PET-MAD-S 1.6+D3(BJ) (machine-learned potential) run on CuKS in #63 finished: mean atomic volume = 20.9 Å³ per atom
r²SCAN run on Ag2CoSc6 in #38, neutral Ag vacancy defect (VAg), 27-site supercell, all Δμ = 0 relative to the elemental phases finished: E_form = 1.30 eV
r²SCAN run on hexagonal GaInO3 in #194, In-site Ca (CaIn), site fraction 1/6 finished: total spin moment per cell = 1.002 μB, max. atomic spin moment m_s = 0.073 μB
r²SCAN run on Zn2CaBaGe2 in #164 finished: density of electronic states g(E) within roughly 0.2 eV on either side of the Fermi level = 0.145 states/eV per atom
r²SCAN run on GaRuHf(10-10) slab in #189, 6.1 Å thick film finished: work function = 4.34 eV
optB88-vdW run on Ag2O3 in #43, Ag-site Sc (ScAg), site fraction 1/12 (remark: doubtful: it includes the strain energy of another functional's geometry) finished: substitution energy = -8.89 eV
r2SCAN+D3(BJ)-ATM run on AlGa2InS6 in #15, neutral native In interstitial (In_i), 40-site supercell, all Δμ = 0 relative to the elemental phases finished: E_form = 2.50 eV
r²SCAN run on SnIn5Ag3 in #8, neutral In vacancy defect (VIn) (site 2 of 5), simulation box of 27 atoms finished: average displacement of first-nearest-neighbor atoms away from the defect site = -0.090 Å, greatest distance moved by any host atom = 0.404 Å